First-principles data

We ran r2SCAN on LaGa3Al (space group I4mm) and found that its density is 6.015 g/cm³, its mean distance to the nearest neighbour is 2.706 Å, its lattice constant a is 4.519 Å, its lattice constant c is 10.14 Å and its mean distance from the La site to its 16 nearest neighbours is 3.413 Å.
When Ba2SrCu6Ga3 (space group C2/m) is calculated with PBEsol (remark: doubtful), the density of states within about 0.4 eV of the Fermi level is 0.564 states/eV per atom.